Simulation summary

crystal; space group; case; functional; remark; mean distance from H to 2 Ga neighbours (for the defect's H, 64-site cell, one k-point) [Å]; mean distance from N to 2 Ga neighbours (for the defect's N, 64-site cell, one k-point) [Å]
zinc-blende GaP; F-43m; N on P's site next to interstitial H, charge -1, C2v symmetry; RPBE at r2SCAN's lattice; the cell may be too small; 1.803; 2.007